First-principles data

With harmonic transition-state theory on RPBE//rev-vdW-DF2, we obtain for the carbon-depositing step CCHCHC* → CHCHC* + C* on the (10-11) face of ruthenium a log10 of the forward rate constant in s⁻¹ (200 °C) of -1.1, a log10 of the forward rate constant in s⁻¹ (300 °C) of 1.4, a log10 of the forward rate constant in s⁻¹ (400 °C) of 3.2 and a log10 of the backward rate constant in s⁻¹ (300 °C, per site at unit coverages) of -0.6.
Calculations on an oxygen interstitial complexed with a magnesium substitutional on zinc (O_{i}–Mg_{Zn}) in monoclinic IGZO (space group P2/m) (ordered cation distribution, stable (not metastable) configuration for each charge state) with r²SCAN (remark: the pair may not be bound; not checked against measurements) yield a lowest principal value of the elastic dipole (positive if it expands the crystal) (charge 0) of 5.9 eV, a middle principal value of the elastic dipole (positive if it expands the crystal) (charge 0) of 9.7 eV and a highest principal value of the elastic dipole (positive if it expands the crystal) (charge 0) of 12.9 eV.
With rev-vdW-DF2, we obtain for solid C8H18Si2 (SMILES C[Si](C)(C)C#C[Si](C)(C)C) (molecular crystal, space group P21/c, 2 formula units per primitive cell) (remark: this method missed its lab check on differences between like compounds; probably too high, as the crystal has no thermal expansion or disorder; a very soft mode may overstate the entropy and pressure) a sublimation entropy at 298 K and 1 bar of 210 J/(mol K).
With rev-vdW-DF2, we obtain for the reaction Mo((CH3)3CN)2(N(CH3)2)2* → Mo(CH3C(CH2)(CH3)N)((CH3)3CN)(N(CH3)2)2* + H* on Mo(110) precovered with 1.7 N(CH3)2 per nm² (cell cross-section 1.75 nm^2) a C-H distance in the transition state (breaking bond) of 1.55 Å, a magnitude of the transition state's imaginary frequency (rigid slab) of 1091 cm-1, a net Bader charge on the adsorbate in the transition state of -1.73 e and a zero-point correction to the forward barrier of -0.17 eV.
With r2SCAN on HSE06 geometries, we obtain for a vacancy on the zirconium sublattice (V_{Zr}) in zircon (ZrSiO4) (charge +1, spin 1/2, about C1 symmetry, nucleus: O with 1 Si at 1.60 Å and 2 Zr at 2.15 to 2.30 Å, 2.76 Å from the atom with the most spin) (remark: the state is in doubt) a quadrupole coupling eQVzz/h of ¹⁷O of -2.47 MHz and a net spin on the atom (in its Voronoi cell) of 0.031 electrons.
Calculations on tetragonal Mo3B2 (space group P4/mbm) (monocrystalline with (001) top facet, current flow in the plane of that facet and normal to [100], zero surface specularity) with r2SCAN + a Boltzmann size-effect model (remark: not checked against measurements; its bulk resistivity comes from a calculation that missed its lab check) yield a thin-film resistivity at 295 K (5 nm thick) of 27.3 μΩ cm, a thin-film resistivity at 295 K (10 nm thick) of 22.8 μΩ cm and a thin-film resistivity at 295 K (20 nm thick) of 20.8 μΩ cm.
With scalar-relativistic ωB97M-V, we obtain for a single gas-phase pair of neutral Na and P atoms (lowest state found, referenced to the free atoms) (remark: not checked against measurements) an interaction energy (2.4 Å apart) of -1.282 eV.
Calculations on gaseous InMe2(NEtMe) (name: (ethylmethylamido)dimethylindium) with ωB97M-V without VV10//ωB97X-D3(BJ) yield a dipole moment of 0.76 D.
Calculations on the reaction Ti(N(CH3)2)2* → Ti(N(CH3)2)* + N(CH3)2* on Si-terminated TiSi(210) (axes b < c < a) with RPBE//rev-vdW-DF2 (remark: the saddle has no imaginary mode on a rigid slab; the top lies below the separated reactants or products) yield an activation barrier from the adsorbed reactant of 0.91 eV.
Calculations on hydrogen at an interstitial site complexed with substitutional antimony (H_{i}–Sb_{Si}) in silicon (most stable geometry for each charge state) with DD-r2SCAN yield a relaxation volume (charge 0) of 13.5 Å³, a slope of the formation energy with tensile biaxial strain in the (001) plane (charge 0) of -106 meV/%, a slope of the formation energy with tensile strain under uniaxial stress along [110] (charge 0, minimum over orientations) of -55 meV/% and a slope of the formation energy with tensile strain under uniaxial stress along [110] (charge 0, maximum over orientations) of -44 meV/%.
With ωB97M-V//ωB97X-D3(BJ), we obtain for gaseous LaCl2(AsH3) (name: (arsine)dichlorolanthanum) (remark: not checked against measurements; a ground state's spin is unsure) an adiabatic electron affinity of 0.96 eV.
With transition-state theory on optB88-vdW//r2SCAN+rVV10, we obtain for the reaction Mo(MeCp)(CO)2(NO) → O* + C8H7MoNO2* (Mo(MeCp)(CO)2(NO) = dicarbonyl(methylcyclopentadienyl)(nitrosyl)molybdenum) at a full inhibitor layer of acetylacetone (enol) (bound by Hacac → C5H7O2* + ½ H2; 2.7 per nm²), less one molecule per cell, on clean W(110) (A = 1.48 nm², P = 10 Pa) (remark: not checked against measurements; from a constrained structure, not a true saddle; with estimated vibrations) a log10 of the net rate per site in s⁻¹, ignoring competing reactions (150 °C) of 4.2, a log10 of the net rate per site in s⁻¹, ignoring competing reactions (250 °C) of 4.2 and a log10 of the net rate per site in s⁻¹, ignoring competing reactions (350 °C) of 4.1.
Calculations on gaseous CuCl(vtms) (name: chloro(vinyltrimethylsilane)copper) with ωB97M-V//ωB97X-D3(BJ) (remark: not checked against measurements) yield a vertical electron affinity of 0.26 eV, an adiabatic electron affinity of 0.73 eV and an anion vertical detachment energy of 1.16 eV.
With unimolecular rate theory on PBE0-D3(BJ), we obtain for gaseous CH3CH(CH3)NCH2 (10 Pa in N2 carrier gas at 100 Pa) (remark: the same calculation in ωB97M-V missed its lab check on main-group rates; faster routes may be missing) a log10 of an upper bound on the total one-step unimolecular decomposition rate in s⁻¹ (100 °C) of -20.9, a log10 of an upper bound on the total one-step unimolecular decomposition rate in s⁻¹ (200 °C) of -12.3, a log10 of an upper bound on the total one-step unimolecular decomposition rate in s⁻¹ (300 °C) of -6.7, a log10 of an upper bound on the total one-step unimolecular decomposition rate in s⁻¹ (400 °C) of -2.8 and a temperature at which an upper bound on the total one-step unimolecular decomposition rate reaches 0.01 s⁻¹ of 425 °C.
Calculations on the reaction Ru(tmm)(CO)3 → Ru(tmm)(CO)2* + CO (Ru(tmm)(CO)3 = tricarbonyl(trimethylenemethane)ruthenium) at a full inhibitor layer of acetylacetone (enol) (bound by Hacac + OH* → C5H7O2* + H2O; 2.8 per nm²), less one molecule per cell, on Cu2O(100) with a bridging OH density of 5.6 nm⁻², as a model of the native oxide on Cu (A = 1.43 nm², P = 10 Pa) with transition-state theory on HSE06-D3(BJ)//r2SCAN+rVV10 (remark: not checked against measurements; from a constrained structure, not a true saddle; with estimated vibrations) yield a log10 of the net rate per site in s⁻¹, ignoring competing reactions (150 °C) of -19.5, a log10 of the net rate per site in s⁻¹, ignoring competing reactions (250 °C) of -16.0 and a log10 of the net rate per site in s⁻¹, ignoring competing reactions (350 °C) of -13.6.
With RPBE, we obtain for an Mo(100) substrate with a pseudomorphic Ru coating (remark: the same calculation in r2SCAN+rVV10 missed its lab check on wetting) an energy per atom to add monolayer 1 from the unstrained bulk metal (negative if it wets) of -0.47 eV, an energy per atom to add monolayer 2 from the unstrained bulk metal of 0.88 eV, an energy per atom to add monolayer 3 from the unstrained bulk metal of 0.47 eV, a change in surface energy from the first monolayer, against the bulk metal of -0.75 J/m², a binding energy per atom of the first monolayer against free atoms (positive if bound) of 6.45 eV and an energy per atom to bury the first monolayer under the substrate's top layer of 0.84 eV.
Calculations on w-Zn0.67Mg0.33O with 4.17% Y and 2.08% compensating vacancies on the cation sublattice (zero external stress, random alloy modelled by one Zn29Mg16Y2O48 SQS) with GGA-PBEsol (remark: not checked against measurements) yield a lattice constant a of 3.289 Å and a lattice constant c of 5.106 Å.
With detailed balance with unit sticking on r2SCAN+rVV10//rev-vdW-DF2, we obtain for the CH3OH/Rh(111) adsorption system (remark: the same calculation in rev-vdW-DF2 missed its lab check on binding energies; the slab's lower magnetic state isn't used) a log10 of the desorption rate constant in s⁻¹ (200 °C) of 7.9, a log10 of the desorption rate constant in s⁻¹ (300 °C) of 9.2 and a log10 of the desorption rate constant in s⁻¹ (400 °C) of 10.1.
Calculations on a rhenium substitutional on hafnium (Re_{Hf}) in monoclinic hafnium oxide with r²SCAN yield a distance from the Re atom to its nearest neighbour, O (charge -1) of 2.02 Å, a displacement of the Re atom from the lattice site (charge -1) of 0.20 Å, a distance from the Re atom to its nearest neighbour, O (charge -3) of 2.08 Å and a displacement of the Re atom from the lattice site (charge -3) of 0.68 Å.
With LC-ωPBE-D3(BJ)/SMD//B3LYP-D4, we obtain for aqueous-phase oxidation of the silicon–hydrogen bond in SiH3-H by peroxyacetic acid (oxidation in a single elementary step, 1 molar etchant, 3 more waters included explicitly) (remark: this method missed its lab check; the change with temperature is unreliable) a log10 of the Eyring rate per bond in s⁻¹ (80 °C, 1 mol/L of etchant) of -10.8.
With B3LYP-D4/C-PCM, we obtain for the first intermediate in the wet etching of silicon nitride by HF2⁻(aq), modeled as Si-N bond breaking in the Si(NH2)F2-NH2 cluster (3 further explicit waters, etchant at 1 mol/L, associative path; at this point: adduct) a Si-N distance (bond to the leaving group) of 1.731 Å.
With r2SCAN-D4//ωB97X-D3(BJ), we obtain for gaseous PbF (name: lead monofluoride) (remark: not checked against measurements) a vertical ionization energy of 7.65 eV, an adiabatic ionization energy of 7.59 eV, a vertical electron affinity of 0.98 eV, an adiabatic electron affinity of 1.07 eV and an anion vertical detachment energy of 1.12 eV.
Calculations on the gas-phase dissociative ionization e⁻ + AlH3 → AlH2 + H⁺ + 2 e⁻ with CCSD(T)//ωB97X-D3(BJ) (remark: not checked against measurements) yield a thermochemical threshold energy at 0 K of 17.20 eV.
Calculations on TiI adsorbed on Si-terminated C49-TiSi2(021) (axes a < c < b) with r2SCAN+rVV10//rev-vdW-DF2 (remark: the same calculation in rev-vdW-DF2 missed its lab check) yield a formation energy (against Ti(s), HI(g) and H2(g)) of -2.88 eV.